First-principles data

crystal; space group; case; functional; E_vac − E_CBM [eV]; expt.
SnS2; R-3m; sheet, 2 layers; r2SCAN+D3(BJ); 5.23; SnS2 (P-3m1): electron affinity 4.16 eV (single crystal, 300 K, slight surface contamination, possible band bending, XPS and IPES)